{"formula": "amorphous InGaZnO4 of low density (4.75 g/cm³)", "case": "In atom (bonded to 4 O; 3.15 Å from the defect) at an O vacancy holding one H (charge -1; as H on metal; the missing O was bonded to 1 In, 1 Ga and 2 Zn; nearest metals Zn at 1.7 Å, Ga at 2.0 Å, Zn at 2.3 Å, In at 2.5 Å and Zn at 3.2 Å)", "xc": "HSE06 on r²SCAN geometries", "remark": "such values missed their lab check, which had only other elements; a learned potential made the glass; it may ionize in a larger cell; metals trap two of the electrons, and in HSE06 such forms are almost never as stable as charge +1", "¹¹⁵In NMR quadrupolar coupling parameter C_Q [MHz]": -336}